Simulation summary

At the PW6B95-D3(BJ)//ωB97X-D3(BJ) level, the product complex of the gas-phase ligand exchange SiH(N(CH3)2)3 + AlH3 → SiH2(N(CH3)2)2 + AlH2(N(CH3)2) (spin multiplicity 1) (remark: not checked against measurements) shows a relative enthalpy at 298 K (vs. separated reactants) of -126.0 kJ/mol.

According to non-spin-polarized r2SCAN+rVV10//rev-vdW-DF2, the reaction MoCl₅* → MoCl₄* + Cl* on Mo₅Si₃(110) (remark: the same calculation in rev-vdW-DF2 missed its lab check; these minima needn't be the lowest) has a forward Eb with the local minimum just ahead of the TS on the path as initial state of 0.133 eV and a barrier of the reverse reaction from the nearest minimum on the product side of the transition state of 0.307 eV.

At the r2SCAN on HSE06 geometries level, N on O's site in rutile SnO2 [P42/mnm] (charge 0, spin 1/2, about C2v symmetry, nucleus: Sn with 5 O at 2.05 to 2.08 Å and 1 N at 2.11 Å, 2.11 Å from the atom with the most spin, mean of 2 alike) shows an atomic spin population (Voronoi partitioning) of -0.006 electrons.

According to HSE06 ΔSCF on r2SCAN+rVV10 geometries, a Mg atom (bonded to 10 C) of gaseous bis(ethylcyclopentadienyl)magnesium (Mg(EtCp)2) (isolated gas-phase molecule) (remark: its lab check passed, but lacked some of these elements) has a core-level Mg 2p3/2 binding-energy shift (relative to Mg bonded to 10 C in gaseous MgCp2) of -0.30 eV.

According to r2SCAN on HSE06 geometries, interstitial H next to interstitial N in monoclinic HfO2 [P21/c] (charge -1, spin 1/2, about C1 symmetry, nucleus: O with 3 Hf at 2.03 to 2.06 Å, 4.36 Å from the atom with the most spin) (remark: this charge is never the stable one) has a quadrupolar coupling constant χ of oxygen-17 of -1.02 MHz and an atomic spin population (Voronoi partitioning) of 0.025 electrons.

At the LAK + Landauer transport level, the fcc Au(111) / fcc Ir(111) junction (listed from the bottom up, matched at 12:13 surface cells, strained by up to 1.5%, each crystal's close-packed rows turned from the last one's by 16°) (remark: the same calculation in r2SCAN missed its lab check; an idealized interface) shows an ASR (area-specific resistance) of 0.678 fΩ m², an average probability that an electron coming from the lower Au is reflected of 23.0 %, a mean electron reflection probability for incidence from the upper Ir of 64.5 % and a Landauer–Büttiker conductance per unit area of 0.6451 ×10¹⁵ S/m².

According to B2GP-PLYP-D3(BJ)//ωB97X-D3(BJ), gaseous TiCl(NH2) (name: amidochlorotitanium) (remark: the singlet is spin-contaminated, so the true gap is probably about twice this) has a triplet-to-singlet electronic energy change of 0.43 eV.

At the r2SCAN with semicore states level, an O atom (bonded to 1 In, 1 Ga and 1 Zn at 1.87 to 2.07 Å) in a-InGaZnO₄ (low density, 4.75 g/cc) (pristine structure from quench run 2) (remark: such values missed their lab check; a learned potential made the glass) shows a NQCC C_Q for ¹⁷O of 5.46 MHz.

According to transition-state theory on rev-vdW-DF2//r2SCAN+rVV10, the reaction PCl3 → PCl2* + Cl* (opening one of the surface's Si-Si bonds) on Si(100)-(2×1) with Cl-Si-Si-Cl surface dimers (one Cl per dimer atom) (10 Pa gas pressure, 1.18 nm² cell) (remark: this method missed its lab check on sticking probabilities) has an Arrhenius activation energy for reaction from the adsorbed state (250 °C) of 2.24 eV, a log10 k_fwd (k_fwd in s⁻¹, adsorbed reactant) at 250 °C of -9.2, a decadic logarithm of the reverse reaction rate constant, k in s⁻¹, at 250 °C of 5.1 and a log10 of forward reaction events per site per second at 250 °C, disregarding the reverse reaction of -19.2.

At the ωB97M-V//ωB97X-D3(BJ) level, the H-loss channel forming NHCl⁻ in DEA to gaseous NH₂Cl (remark: not checked against measurements) shows a 0 K thermochemical limit for the reaction of 2.65 eV.

According to dielectric-dependent range-separated hybrid r2SCAN, Ge_N in free-standing monolayer h-BN has a stable charge state at midgap Fermi level of 0.00 e, a highest stable charge state of 1 e and a lowest accessible stable charge state q of -1 e.

At the ωB97M-V/SMD//B3LYP-D4 level, the reaction Si(SiH₃)₂F-SiH₃ + OH⁻ (Si-Si cleavage, aqueous, Si cluster model) (explicit solvation by 3 further H2O, 1 mol dm⁻³ etchant, by an associative mechanism) (remark: this method missed its lab check) shows an Eel(reactant complex) − Eel(separated reactants) of -40.4 kJ/mol, an Eel(TS1) − Eel(separated reactants) for Si–O bond formation with H transfer of -41.3 kJ/mol, an electronic energy ΔE of the first intermediate (an adduct) with the separated reactants as zero of -88.3 kJ/mol, an electronic energy change from the isolated reactants to the second intermediate (bond cleaved, center bearing a new group) of -58.6 kJ/mol, an E_elec(TS3, H transfer) − ΣE_elec(isolated reactants) of -53.0 kJ/mol and an electronic energy of the product complex relative to the isolated reactants of -167.7 kJ/mol.